{"formula": "RbMoO3F", "sg": "P21", "xc": "r²SCAN", "atomic volume [Å3/atom]": 16.6}
{"formula": "PbSi2O5", "sg": "C2", "xc": "r²SCAN", "atomic volume [Å3/atom]": 14.4}